Simulation summary

clean Ti-terminated TiN(111) surface with an adsorbed Zn_5 cluster, adsorption only, no surface reaction | r2SCAN+rVV10 (remark: this method missed its lab check; a larger cell may hold a lower, longer shape; the slab's magnetism may be an artefact) | energy of the heaped or upright form less the flat-lying form: 1.12 eV
4-atom ruthenium nucleus on the surface of monolayer MoS2, adsorption only, no surface reaction | GGA-PBEsol (remark: the same calculation in r2SCAN+rVV10 missed its lab check) | energy of the heaped or upright form less the flat-lying form: -1.14 eV
Sn_2/α-cristobalite SiO2(101) with 4.9 single Si–OH groups per nm², adsorption only, no surface reaction | rev-vdW-DF2 (remark: the same calculation in r2SCAN+rVV10 missed its lab check) | energy of the heaped or upright form less the flat-lying form: 0.09 eV
cluster of 3 W atoms on the bare (0001) surface of α-Al2O3, adsorption only, no surface reaction | rev-vdW-DF2 (remark: the same calculation in r2SCAN+rVV10 missed its lab check; the flat form isn't level) | energy of the heaped or upright form less the flat-lying form: 0.18 eV